DFT results

formula & case & method & remark & result \\
\hline
bixbyite In2O3 & S substituting for O, charge +2, C1 symmetry, local vibrational mode: the only one, mainly a stretch of O-S & HSE06 at r2SCAN's lattice & its lab check passed, but had no case like this & mode frequency (harmonic) 805 1/cm \\
non-crystalline Ga2O3 & O atom (bonded to 3 Ga; 3.81 Å from the defect) at an O vacancy holding two H (charge +2; as one H on metal and a hydroxyl; the missing O was bonded to 3 Ga; nearest metals Ga at 1.9 Å, Ga at 2.3 Å, Ga at 2.5 Å, Ga at 2.7 Å and Ga at 2.9 Å) & LAK on r2SCAN geometries & such values missed their lab check; a learned potential made the glass & electric quadrupole coupling constant C_Q of the O-17 nucleus 4.65 MHz \\
wet-chemical oxidation of the Si-H bond in a Si(SiH3)F2-H cluster representing silicon by aqueous ClO⁻ & 3 additional explicit water molecules, 1 M etchant, stepwise oxidation & ωB97M-V/SMD//B3LYP-D4 & this method missed its lab check; no saddle was found, so a constrained structure stands in for it & electronic energy of transition state 1 (silicon–oxygen bond formation) referenced to the infinitely separated reactants -31.2 kJ mol⁻¹ \\
hydroxylated alpha-phase Al2O3 (0001) with 15.3 × 10¹⁴ bridging OH groups per cm² & C atom (in a molecule with no bond to the surface; bonded to 3 C and Hf; one of 2 alike) of intact adsorbed Hf(MeCp)2Me(OMe), adsorbate coverage of 0.73 per nm² & HSE06 ΔSCF on r2SCAN+rVV10 geometries & its lab check passed, but had no case like this & C 1s BE (vs. E_vac of the adsorbate-free surface, one-point calibration to experiment) 289.23 eV \\
hydroxylated rutile SnO2(110), with 4.7 terminal OH and 4.7 bridging OH per nm² & surface O atom (bonded to 2 Sn, and to Zn of the adsorbate; 0.7 Å below the adsorbate-free surface's top heavy atom) beside the adsorbed product of the step O-H* + ZnEt2 → O-ZnEt* + C2H6, coverage 0.78 per nm² & PBEsol ΔSCF on r2SCAN+rVV10 geometries & its lab check passed, but had no case like this; the product may have lower forms & O 1s BE (vs. E_vac of the adsorbate-free surface, one-point calibration to experiment) 535.82 eV; EB(O 1s) − EB(substrate O 1s) -0.12 eV \\
a-Si3N4 with 4.3 NH2/nm² and 4.3 NH/nm² & etch step (*N)Si(OH)3 + H2O(g) → *NH + Si(OH)4(g) (H2O breaking the last Si-N back bond, with a neighbouring group of the surface as the proton's relay; once the site has reacted with 2 H2O), reacting Si initially has nearest neighbors O at 1.63, 1.64 and 1.64 Å and N at 1.71 Å and loses its bond to the one at 1.71 Å, 1.16 nm² cell & transition-state theory on RPBE//r2SCAN+rVV10 & r2SCAN+rVV10 missed its lab check on barriers; a lower path may exist; its edge-sharing tetrahedra may be unusually reactive; one patch of a glass that a learned potential made; one site of one small amorphous model; the surface is metastable, as it has a lower form & decadic logarithm of the barrier-crossing frequency per vacant site in s⁻¹ from the gas at 1 Torr and 25 °C -60.2; decadic logarithm of the barrier-crossing frequency per vacant site in s⁻¹ from the gas at 1 Torr and 250 °C -33.5; decadic logarithm of the barrier-crossing frequency per vacant site in s⁻¹ from the gas at 1 Torr and 600 °C -19.1 \\
uncovered (0001) face of ruthenium & C atom (bonded to H, 2 C and Mo; C-C 1.47 to 1.48 Å, C-Mo 2.23 Å) of intact adsorbed Mo(C6H6)2, adsorbate coverage of 0.99 per nm² & r2SCAN ΔSCF on r2SCAN+rVV10 geometries & not checked against measurements; partly dissociated, with a bond stretched by over 18%; at best metastable, as a reacted form is lower & core-level C 1s binding-energy shift (relative to C bonded to H, 2 C and Mo in gaseous Mo(C6H6)2, after adding the adsorbate-free surface's work function) -1.23 eV; initial-state part of the C 1s shift (relative to C bonded to H, 2 C and Mo in gaseous Mo(C6H6)2, after adding the adsorbate-free surface's work function) 1.14 eV; final-state (screening) part of the C 1s shift (relative to C bonded to H, 2 C and Mo in gaseous Mo(C6H6)2, after adding the adsorbate-free surface's work function) -2.37 eV \\
bare InP(110) & N atom (in H3N2; bonded to H and N, and to In of the surface) of the adsorbed product of the step N2H4 → NHNH2* + H* (N2H4 dissociates at a bond to H), coverage 0.68 per nm² & HSE06 ΔSCF on r2SCAN+rVV10 geometries & not checked against measurements; the product may have lower forms & N 1s XPS chemical shift referenced to the N atom bonded to N and 2 H in the free N2H4 molecule -3.35 eV \\
perovskite CaTiO3 with 1 Bi for Ca and 1 Li for Ca in 8 formula units & lowest arrangement found, stress-free, space group Pm, pseudocubic axes a ≤ b ≤ c & LDA & not checked against measurements & unit-cell edge length a 3.762 Å; b-axis lattice constant 3.763 Å; unit cell parameter c 3.794 Å; V per formula unit 53.69 Å^3 \\
GaF3(01-12) with a single extra GaF3 formula unit & ligand transfer F* + SiCl4 → Cl* + SiFCl3, which hands Cl to the added Ga atom (originally bonded to 6 F), simulation cell with a 2.01 nm² cross-section parallel to the surface & r2SCAN+rVV10 & the product has a lower form & change in zero-point energy from the separated reactants to the separated products 0.00 eV \\
Si(100)-(2×1), with one H on each dimer atom & reaction Si-H* + B(OiPr)3 → Si-B(OiPr)2* + iPrOH (ligand exchange on a hydrogen-ended surface), 1.18 nm² cell & r2SCAN+rVV10 & - & outward dipole change Δμ per cell (TS − initial surface) 0.90 e Å; Hirshfeld net atomic charge of the reacting silicon in the activated complex -0.08 e; Hirshfeld net atomic charge of the reacting hydrogen in the activated complex 0.12 e; Hirshfeld net atomic charge of the reacting boron in the activated complex 0.26 e; Hirshfeld net atomic charge of the reacting oxygen in the activated complex -0.06 e; net change over the step in the simulation cell's out-of-plane dipole (positive outwards, initial surface to final surface, any gas-phase product removed) 0.36 e Å \\
otherwise clean GaP(110) & reaction PH3(g) + Cl* → PH2* + HCl(g) (exchange with a surface group; the molecule's H atom bonds to the surface group's Cl atom, and the rest of the molecule stays on the surface) at a surface Ga atom, a neighbouring P bears H, 1.25 nm² cell & HSE06-D3(BJ)//r2SCAN+rVV10 & not checked against measurements & adsorption energy prior to reaction (negative values indicate binding) -1.29 eV; energy of the separated products relative to the separated reactants 0.90 eV; E(adsorbed products before desorption) − E(separated reactants) 0.42 eV; ΔE for desorption of the volatile product 0.48 eV \\
indium zinc oxide (amorphous, 1 In per 5 Zn) & O atom (bonded to 1 In and 3 Zn; 2.95 Å from the defect) at an O vacancy holding two H (charge +2; as one H on metal and a hydroxyl; the missing O was bonded to 4 Zn; nearest metals Zn at 1.9 Å, Zn at 2.0 Å, Zn at 2.2 Å, Zn at 2.4 Å and Zn at 2.7 Å) & r²SCAN & such values missed their lab check; a learned potential made the glass & electric quadrupole coupling constant C_Q of the O-17 nucleus 2.92 MHz; electric field gradient asymmetry parameter 0.82 \\
the fourth transition state in the aqueous cleavage of the Si-N bond of Si(OSiH3)2(NH2)-NHSiH3 (a cluster model of silicon oxynitride) by water (helped by NH3) & 3 further explicit waters, etchant at 1 mol/L, associative path; at this point: H transfer & ωB97M-V/SMD//B3LYP-D4 & - & Wiberg bond index of the Si–N bond to the leaving group 0.51; IAO atomic charge at the Si centre 1.79 e; net atomic charge of the leaving N from IAO population analysis -1.06 e \\
Si0.75Ge0.25(001)/SiO2 interface with Si0.75Ge0.25 pseudomorphically strained to Si & Si dangling bond (backed by two Si and one Ge, a centre of the Pb family) with As in place of the Si near the interface, located in Si0.75Ge0.25, interface 1 at a distance of 0.9 Å & HSE & one site in one model & net spin moment, q = 0 0.00 μ_B; minimum bond length at the As atom (As–Si bond), charge state 0 2.339 Å; q_IAO(As), charge state 0 -0.17 e \\
the gas-phase dissociation VCl3(NEt2)⁻ → VCl3 + NEt2⁻ & - & ωB97M-V//ωB97X-D3(BJ) & not checked against measurements & D(0 K) 4.99 eV \\